Formula & System & Functional & Remark & Result \\
\hline
dried amorphous SiO2, with strained, exposed Si and 1.4 free OH per nm² & C atom (in C2H4O; bonded to H, O and C, and to O of the surface) of reacted MeCHO (inserted into a surface Si-O bond), coverage 0.69 per nm² & HSE06 ΔSCF on r2SCAN+rVV10 geometries & its lab check passed, but had no case like this; one small patch, and a learned potential made the glass; the surface is metastable, as it has a lower form; other products may be lower & C 1s core-level binding energy (CLBE, from the surface's pre-adsorption vacuum level, aligned to one measured peak) 294.03 eV \\
clean Ru(0001) surface & C atom (bonded to O and 2 C, and to Ru of the surface; C-O 1.42 Å, C-C 1.44 to 1.50 Å, C-surface Ru 2.11 Å) of intact adsorbed hexafluoroacetylacetone (enol), coverage 0.99 per nm² & r2SCAN ΔSCF on r2SCAN+rVV10 geometries & its lab check passed, but had no case like this & C 1s XPS peak position on a Fermi-referenced binding-energy scale calibrated with one measured line 285.85 eV \\
clean Mo(110) surface & C atom (bonded to H and 2 C, and to 2 Mo of the surface) of intact adsorbed aniline, coverage 0.89 per nm² & r2SCAN ΔSCF on r2SCAN+rVV10 geometries & its lab check passed, but had no case like this & C 1s XPS peak position on a Fermi-referenced binding-energy scale calibrated with one measured line 284.60 eV \\
clean m-HfO₂(001) & C atom (bonded to 2 H, C and S) of intact adsorbed EtSH, coverage 0.95 per nm² & HSE06 ΔSCF on r2SCAN+rVV10 geometries & its lab check passed, but had no case like this; the surface is metastable, as it has a lower form; at best metastable, as a reacted form is lower & C 1s core-level binding energy (CLBE, from the surface's pre-adsorption vacuum level, aligned to one measured peak) 291.07 eV \\